First-principles data

At the DFT-r2SCAN level, the Y adatom on Al-terminated D019 Al3Y(10-11) (ideal cut, lowest-energy termination) (remark: not checked against measurements; its lowest form is Y on Al's site plus Al adatom; a lower path may exist; uses lower magnetic states in which it wasn't relaxed; this ideal face wouldn't be stable in equilibrium) shows a Vineyard attempt frequency (across [010]) of 11 THz and a magnitude of the saddle's imaginary frequency (across [010]) of 1.0 THz. According to DFT-r2SCAN, Al_ad on Al-terminated ScAl(100) (CsCl type) (most stable termination, unreconstructed) (remark: not checked against measurements) has a Vineyard attempt frequency of 2.0 THz and a magnitude of the saddle's imaginary frequency of 2.2 THz. According to DFT-r2SCAN, the silicon vacancy on the silicon-terminated (110) face of B20-type RhSi (most stable termination, unreconstructed) (remark: not checked against measurements) has a Vineyard attempt frequency (along [001]) of 15 THz and a magnitude of the saddle's imaginary frequency (along [001]) of 3.2 THz. According to DFT-r2SCAN, the Ni vacancy on Si-terminated fluorite NiSi2(111) (most stable termination, unreconstructed) (remark: not checked against measurements; a lower path may exist; a lower form of the defect may exist; this ideal face wouldn't be stable in equilibrium) has a Vineyard attempt frequency of 86 THz and a magnitude of the saddle's imaginary frequency of 3.3 THz. According to DFT-r2SCAN, the Lu adatom on LuSi(001) (CrB prototype, Lu/Si termination) (surface reconstruction not considered) (remark: not checked against measurements; uses lower magnetic states in which it wasn't relaxed; this ideal face wouldn't be stable in equilibrium) has a Vineyard attempt frequency (along [100]) of 11 THz and a magnitude of the saddle's imaginary frequency (along [100]) of 0.1 THz. According to DFT-r2SCAN, the Ru surface vacancy on CsCl-structured RuSi(110) with mixed Ru–Si termination (surface reconstruction not considered) (remark: not checked against measurements) has a Vineyard attempt frequency (along [001]) of 2.0 THz and a magnitude of the saddle's imaginary frequency (along [001]) of 2.6 THz. At the DFT-r2SCAN level, the Cu vacancy on Al-terminated θ-CuAl2(001) (ideal cut, lowest-energy termination) (remark: not checked against measurements; its lowest form is Al vacancy plus Al on Cu's site) shows a Vineyard attempt frequency of 50 THz and a magnitude of the saddle's imaginary frequency of 1.3 THz. At the DFT-r2SCAN level, the Rh adatom on Rh-terminated Pnma Rh2Si(100) (most stable termination, unreconstructed) (remark: not checked against measurements) shows a Vineyard attempt frequency (along [010]) of 5.4 THz and a magnitude of the saddle's imaginary frequency (along [010]) of 1.4 THz. At the DFT-r2SCAN level, the Ni vacancy on Ni/Si-terminated δ-Ni2Si(101) (ideal cut, lowest-energy termination) (remark: not checked against measurements) shows a Vineyard attempt frequency (across [010]) of 300 THz and a magnitude of the saddle's imaginary frequency (across [010]) of 3.6 THz. At the DFT-r2SCAN level, the silicon vacancy on the silicon-terminated (101̄0) face of C40-type NbSi₂ (topmost atoms moved to the most favorable positions found, as-cut periodicity retained) (remark: not checked against measurements) shows a Vineyard attempt frequency (along [010]) of 16 THz and a magnitude of the saddle's imaginary frequency (along [010]) of 3.6 THz. According to DFT-r2SCAN, Pd vacancy in Pd2Si (P-62m) (remark: not checked against measurements; the vibrations may not be converged with the k-points; the crystal distorts easily, so it may depend on the cell; may be far off, as the crystal is nearly unstable; an unusually small prefactor, for which the harmonic approximation is untested) has a Vineyard attempt frequency (in the basal plane) of 0.00024 THz. According to DFT-r2SCAN, the Al adatom on the La-terminated C15 Al₂La(331) surface (most stable termination, unreconstructed) (remark: not checked against measurements; a lower path may exist; uses lower magnetic states in which it wasn't relaxed; this ideal face wouldn't be stable in equilibrium) has a Vineyard attempt frequency (across [-110]) of 56 THz and a magnitude of the saddle's imaginary frequency (across [-110]) of 3.2 THz. According to DFT-r2SCAN, the Al adatom on Al/Lu-terminated L12 Al3Lu(111) (ideal cut) (remark: not checked against measurements; this ideal face wouldn't be stable in equilibrium) has a Vineyard attempt frequency of 39 THz and a magnitude of the saddle's imaginary frequency of 1.7 THz. According to DFT-r2SCAN, the Al adatom on the terminating Al layer of C2/m-phase CuAl(111̄) (top atoms rearranged to the lowest-energy geometry found in the as-cut cell, unit cell with β = 125°) (remark: not checked against measurements; its lowest form is Al vacancy plus 2 × Al adatom; a lower form of the defect may exist; this form of the face wouldn't be stable in equilibrium; the path runs obliquely to this direction) has a Vineyard attempt frequency (along [1-10]) of 160 THz and a magnitude of the saddle's imaginary frequency (along [1-10]) of 2.6 THz. According to DFT-r2SCAN, the Ni adatom on NiSi(010) (MnP prototype, Ni/Si termination) (surface reconstruction not considered) (remark: not checked against measurements; its lowest form is Si vacancy plus Si on Ni's site plus 2 × Ni adatom; this ideal face wouldn't be stable in equilibrium) has a Vineyard attempt frequency (along [100]) of 1.9 THz and a magnitude of the saddle's imaginary frequency (along [100]) of 2.5 THz. At the DFT-r2SCAN level, the Al adatom on Al/Pt-terminated fluorite PtAl2(110) (surface reconstruction not considered) (remark: not checked against measurements; this ideal face wouldn't be stable in equilibrium) shows a Vineyard attempt frequency (along [-110]) of 9.7 THz and a magnitude of the saddle's imaginary frequency (along [-110]) of 2.8 THz. According to DFT-r2SCAN, an adsorbed lithium atom on the Al/Li-terminated (111) facet of Al₃Li in the cubic L1_2 phase (topmost atoms moved to the most favorable positions found, as-cut periodicity retained) (remark: not checked against measurements; this form of the face wouldn't be stable in equilibrium) has a Vineyard attempt frequency (across [10-1]) of 9.9 THz and a magnitude of the saddle's imaginary frequency (across [10-1]) of 2.2 THz. According to DFT-r2SCAN, the Al adatom on Al-terminated P21/m AuAl(001) (ideal cut, lowest-energy termination, cell with β = 92°) (remark: not checked against measurements; its lowest form is Al on Au's site plus Au adatom; may include the magnetism of the slab's underside; this ideal face wouldn't be stable in equilibrium) has a Vineyard attempt frequency (across [010]) of 3.2 THz and a magnitude of the saddle's imaginary frequency (across [010]) of 2.4 THz. At the DFT-r2SCAN level, the Si vacancy on Mo/Si-terminated A15 Mo3Si(100) (most stable termination, unreconstructed) (remark: not checked against measurements; a lower path may exist) shows a Vineyard attempt frequency (along the slower of two perpendicular surface axes) of 580 THz and a magnitude of the saddle's imaginary frequency (along the slower of two perpendicular surface axes) of 1.0 THz. According to DFT-r2SCAN, the Al vacancy in the terminating Al layer of I4/mmm Al₄Ca(112) (most stable termination, unreconstructed) (remark: not checked against measurements; uses lower magnetic states in which it wasn't relaxed) has a Vineyard attempt frequency (along [-110]) of 81 THz and a magnitude of the saddle's imaginary frequency (along [-110]) of 3.0 THz. At the DFT-r2SCAN level, the Al adatom on the Al/Sc-terminated L1_2 Al₃Sc(111) surface (surface reconstruction not considered) (remark: not checked against measurements) shows a Vineyard attempt frequency of 5.1 THz and a magnitude of the saddle's imaginary frequency of 2.3 THz. At the DFT-r2SCAN level, the Si surface vacancy on FeB-structured TiSi(010) with mixed Si–Ti termination (surface reconstruction not considered) (remark: not checked against measurements; uses lower magnetic states in which it wasn't relaxed; this ideal face wouldn't be stable in equilibrium) shows a Vineyard attempt frequency (across [001]) of 42 THz and a magnitude of the saddle's imaginary frequency (across [001]) of 2.3 THz. According to DFT-r2SCAN, Co-Si divacancy in CoSi2 (Fm-3m) (remark: not checked against measurements; the vibrations may not be converged with the k-points; the vibrations' electronic state is unsure) has a Vineyard attempt frequency of 13 THz. At the DFT-r2SCAN level, an Al vacancy in the (311) surface of fcc Al (surface reconstruction not considered) (remark: not checked against measurements) shows a Vineyard attempt frequency (across [0-11]) of 350 THz and a magnitude of the saddle's imaginary frequency (across [0-11]) of 3.0 THz. At the DFT-r2SCAN level, the Ru vacancy on the Al-terminated (111) surface of CsCl-type RuAl (most stable termination, unreconstructed) (remark: not checked against measurements; this ideal face wouldn't be stable in equilibrium; uses lower magnetic states in which it wasn't relaxed) shows a Vineyard attempt frequency of 4.3 THz and a magnitude of the saddle's imaginary frequency of 2.6 THz. At the DFT-r2SCAN level, palladium–aluminum divacancy in Pd₂Al₃ (P3̄m1) (remark: not checked against measurements; a lower path may exist; an unusually large prefactor, for which the harmonic approximation is untested) shows a Vineyard attempt frequency (along c) of 2200 THz. According to DFT-r2SCAN, the Si adatom on Si/Ta-terminated C40 TaSi2(11-20) (ideal cut, lowest-energy termination) (remark: not checked against measurements; this ideal face wouldn't be stable in equilibrium) has a Vineyard attempt frequency (along [001]) of 25 THz and a magnitude of the saddle's imaginary frequency (along [001]) of 3.3 THz. According to DFT-r2SCAN, the Zr adatom on Al-terminated D023 Al3Zr(112) (most stable termination, unreconstructed) (remark: not checked against measurements; a lower path may exist; may include the magnetism of the slab's underside; uses lower magnetic states in which it wasn't relaxed) has a Vineyard attempt frequency (across [-110]) of 120 THz and a magnitude of the saddle's imaginary frequency (across [-110]) of 2.0 THz. At the DFT-r2SCAN level, the Ti vacancy on Si-terminated C49 TiSi2(021) (surface reconstruction not considered) (remark: not checked against measurements; its lowest form is Si vacancy plus Ti vacancy plus Si adatom; a lower path may exist; another, rearranged cut of this plane is lower; this ideal face wouldn't be stable in equilibrium) shows a Vineyard attempt frequency (across [100]) of 560 THz and a magnitude of the saddle's imaginary frequency (across [100]) of 3.4 THz. According to DFT-r2SCAN, osmium–aluminum divacancy in Os₂Al₃ (I4/mmm) (remark: not checked against measurements; a lower path may exist; uses lower magnetic states in which it wasn't relaxed; an unusually small prefactor, for which the harmonic approximation is untested) has a Vineyard attempt frequency (along c) of 0.048 THz. At the DFT-r2SCAN level, a missing osmium atom (VOs) in OsSi (Pm3̄m) (remark: not checked against measurements; uses lower magnetic states in which it wasn't relaxed; an unusually small prefactor, for which the harmonic approximation is untested) shows a Vineyard attempt frequency of 0.081 THz. According to DFT-r2SCAN, a surface Al vacancy on Al-terminated NiAl(111) (CsCl structure) (most stable termination, unreconstructed) (remark: not checked against measurements; this ideal face wouldn't be stable in equilibrium) has a Vineyard attempt frequency of 67 THz and a magnitude of the saddle's imaginary frequency of 1.5 THz.